Simulation summary

formula & symmetry & case & method & migration barrier for F by vacancies in all three directions, by HSE06 [eV] \\
\hline
NbNF$_2$ & No. 152 & ion: F, by: vacancy, directions: 3 & a search for hops corrected in HSE06 (with a learned potential, which alone relaxed some or all structures) & 0.39 \\